DFT results

formula  symmetry  theory  result
PdBi2  Fm-3m, #225  r2SCAN+rVV10  occupation n_4d per Pd atom 9.3; E_F-referenced center of mass of the occupied Pd 4d partial DOS -3.26 eV; occupation n_6s per Bi atom 1.9; E_F-referenced center of mass of the occupied Bi 6s partial DOS -10.86 eV; occupation n_6p per Bi atom 3.1; E_F-referenced center of mass of the occupied Bi 6p partial DOS -3.17 eV
Ni9SnGe2  P4/mmm, #123  r2SCAN meta-GGA  occupation n_3d per Ni atom 8.9; E_F-referenced center of mass of the occupied Ni 3d partial DOS -1.94 eV; occupation n_5s per Sn atom 1.5; E_F-referenced center of mass of the occupied Sn 5s partial DOS -8.66 eV; occupation n_5p per Sn atom 2.9; E_F-referenced center of mass of the occupied Sn 5p partial DOS -4.72 eV
Na2Ag2PuSe4  C2/m  r2SCAN meta-GGA  occupation n_4d per Ag atom 9.8; centre of gravity of the occupied Ag 4d states with respect to the top of the valence band -3.89 eV; occupation n_6d per Pu atom 2.4; occupation n_5f per Pu atom 5.2; centre of gravity of the occupied Pu 5f states with respect to the top of the valence band -1.44 eV; occupation n_4p per Se atom 4.7
Hf4PtAg  P4/mmm, #123  r2SCAN meta-GGA  occupation n_5d per Hf atom 3.0; E_F-referenced center of mass of the occupied Hf 5d partial DOS -1.95 eV; occupation n_5d per Pt atom 8.9; E_F-referenced center of mass of the occupied Pt 5d partial DOS -4.22 eV; occupation n_4d per Ag atom 9.7; E_F-referenced center of mass of the occupied Ag 4d partial DOS -5.46 eV
HfZr3Si2  Fmm2  r2SCAN meta-GGA  occupation n_5d per Hf atom 3.1; E_F-referenced center of mass of the occupied Hf 5d partial DOS -1.52 eV; occupation n_4d per Zr atom 3.1; E_F-referenced center of mass of the occupied Zr 4d partial DOS -1.49 eV; occupation n_3p per Si atom 3.0; E_F-referenced center of mass of the occupied Si 3p partial DOS -2.96 eV
Ba2OsO5  Pnma, #62  r2SCAN meta-GGA  occupation n_5p per Ba atom 5.9; centre of gravity of the occupied Ba 5p states with respect to the top of the valence band -12.01 eV; occupation n_5d per Os atom 5.0; centre of gravity of the occupied Os 5d states with respect to the top of the valence band -5.30 eV; occupation n_2p per O atom 5.0; centre of gravity of the occupied O 2p states with respect to the top of the valence band -3.52 eV
Fe3OF7  Cc, #9  r2SCAN+U  occupation n_3d per Fe atom 5.6; centre of gravity of the occupied Fe 3d states with respect to the top of the valence band -5.70 eV; occupation n_2p per O atom 5.1; centre of gravity of the occupied O 2p states with respect to the top of the valence band -1.73 eV; occupation n_2p per F atom 5.7; centre of gravity of the occupied F 2p states with respect to the top of the valence band -3.15 eV
Ti5Ta5Nb2  P-1, #2  r2SCAN meta-GGA  occupation n_3d per Ti atom 2.8; E_F-referenced center of mass of the occupied Ti 3d partial DOS -1.20 eV; occupation n_5d per Ta atom 4.1; E_F-referenced center of mass of the occupied Ta 5d partial DOS -1.65 eV; occupation n_4d per Nb atom 4.5; E_F-referenced center of mass of the occupied Nb 4d partial DOS -1.64 eV